bond scission of adsorbed SiClCH3 that gives SiCH3* and Cl* on molybdenum (110); harmonic transition-state theory on optB88-vdW//rev-vdW-DF2 (remark: the same calculation in rev-vdW-DF2 missed its lab check on barriers; the saddle is mainly another motion than the bond's breaking); log10 of the forward rate constant in s⁻¹ (200 °C) 12.6; log10 of the forward rate constant in s⁻¹ (300 °C) 12.6; log10 of the forward rate constant in s⁻¹ (400 °C) 12.6; log10 of the backward rate constant in s⁻¹ (300 °C, per site at unit coverages) -1.9